Calculations on K3BiSe3 in #198 with r²SCAN+rVV10 yield a C11 of 32.8 GPa, a C12 of 8.6 GPa and a C44 of 8.7 GPa. Calculations on SrYCuTe2S in #63 with r²SCAN+rVV10 yield a C44 of 31.6 GPa, a C55 of 28.3 GPa and a C66 of 41.6 GPa.